Cr2GaC MAX phase (space group P63/mmc) by AM05 => density of states within about 0.4 eV of the Fermi level 0.906 states/eV per atom
trigonal Ti6N (space group P-31m), O_N, site fraction 1/4 by PBEsol => density of states within about 0.4 eV of the Fermi level 0.945 states/eV per atom